{"compound": "hexagonal titanium (Ti)", "space_group": "P63/mmc", "system": "free-standing (10-10) nanofilm (thickness 1.78 nm), thickness 14 atomic layers, titanium outermost on each face, cut 0.85 Å above the subsurface layer, 300 K, current flow in the [1-210] direction, resolved by atomic-sphere projection", "method": "DFT-r2SCAN", "remark": "magnetic here, unlike the bulk, perhaps spuriously; functionals differ widely on its moments; the density wasn't fully converged; its bands differ slightly from the self-consistent ones", "share of the ballistic conductance (layer 1 from the top) [%]": 11.4, "share of the ballistic conductance (layer 2 from the top) [%]": 7.9, "share of the ballistic conductance (layer 3 from the top) [%]": 5.9, "share of the ballistic conductance (layer 4 from the top) [%]": 5.9, "share of the ballistic conductance (layer 5 from the top) [%]": 6.3, "share of the ballistic conductance (layer 6 from the top) [%]": 6.2}
{"compound": "F-43m SiGe containing 3.7×10²⁰ cm⁻³ of Pb_Si defects (1.56% of Si sites)", "system": "non-SOC calculation, ordered alloy host at its undoped r2SCAN lattice constants, periodic neutral impurity array", "method": "TASK on r2SCAN geometries", "remark": "the same calculation in HSE06 missed its lab check", "computed change in the band gap on doping (between the host-like band edges) [eV]": -0.040}
{"compound": "Pd segregant at the N-terminated Mo(110)/TiN(111) coincidence interface", "system": "0.98 nm² of interface per solute atom, surface cell ratio 14:13, relative rotation 0.8°, residual TiN strain 0.2% / -2.7%", "method": "DFT-r2SCAN", "remark": "this method missed its lab check; an idealized interface, with no sites tried inside the TiN; the fracture surfaces are metastable", "Rice-Wang change in the work of separation per solute atom (negative if embrittling) (solute on the TiN fracture surface) [eV]": 0.80, "change in the work of separation per area (solute on the TiN fracture surface) [J/m²]": 0.13}
{"compound": "gallium arsenide (GaAs)", "system": "Co_i defect, defect charge +1, spin moment 2 μB, concentration 1·10²⁰ cm⁻³, neglecting scattering by free electrons and holes", "method": "HSE06 (partly with r2SCAN force constants) + T-matrix and Boltzmann transport", "remark": "the same calculation in r2SCAN missed its lab check on dopants that give free carriers; the defect's scattering is probably a little low; leaves out scattering by the defect's spin or reorientation", "mean phonon-defect scattering rate from the force-constant change alone (0.5 THz) [ns⁻¹]": 0.0028, "mean phonon-defect scattering rate from the force-constant change alone (1 THz) [ns⁻¹]": 0.046, "mean phonon-defect scattering rate from the force-constant change alone (1.5 THz) [ns⁻¹]": 0.40, "mean phonon-defect scattering rate from the force-constant change alone (2 THz) [ns⁻¹]": 6.5, "mean phonon-defect scattering rate from the force-constant change alone (3 THz) [ns⁻¹]": 20, "mean phonon-defect scattering rate from the force-constant change alone (4 THz) [ns⁻¹]": 6.9}
{"compound": "single C atom on a pristine freestanding 1H-MoS2 monolayer", "method": "RPBE-D3(0) on r2SCAN+rVV10 geometries", "remark": "barely checked against measurements; a lower state that displaces an atom of the sheet isn't counted", "binding energy (at its deepest site, against the free atom, positive if bound) [eV]": 2.63}
{"compound": "non-crystalline In–Ga–Zn oxide with [In]:[Ga]:[Zn] = 10:1:1", "system": "O atom (bonded to 4 In; 3.76 Å from the defect) at an O vacancy (charge +2; the missing O was bonded to 2 In and 1 Zn; nearest metals Zn at 2.2 Å, In at 2.3 Å, In at 2.9 Å, Ga at 3.0 Å and In at 3.6 Å)", "method": "DFT-r2SCAN", "remark": "such values missed their lab check; a learned potential made the glass", "quadrupole coupling C_Q of ¹⁷O [MHz]": 2.20, "field-gradient asymmetry η": 0.72}
{"compound": "an O vacancy near the interface of monoclinic HfO2(001) on amorphous SiO2", "system": "0.5 Å into the monoclinic HfO2 from interface 2, total charge 0, reaction: the O vacancy + H2 → 2 H on its cations", "method": "RPBE", "remark": "one path at one site in one model; not checked against measurements", "energy of the transition state relative to the neutral site alone and H2 in the gas [eV]": 1.68, "energy of the final state relative to the neutral site alone and H2 in the gas [eV]": -0.55}
{"compound": "amorphous In-Zn oxide (In:Zn = 1:5)", "system": "In atom (with a share of the trapped electrons; neighbours O at 2.14, 2.20, 2.33, 2.37 and 2.43 Å; nearest metal Zn at 2.90 Å; 1.94 Å from the defect) at an O vacancy (charge 0; the missing O was bonded to 2 In and 2 Zn; nearest metals Zn at 1.7 Å, In at 1.9 Å, In at 2.3 Å, Zn at 2.3 Å and Zn at 2.9 Å)", "method": "LAK on r2SCAN geometries", "remark": "such values missed their lab check, which had only other elements; a learned potential made the glass; it may ionize in a larger cell", "quadrupole coupling C_Q of ¹¹⁵In [MHz]": 127, "field-gradient asymmetry η": 0.13}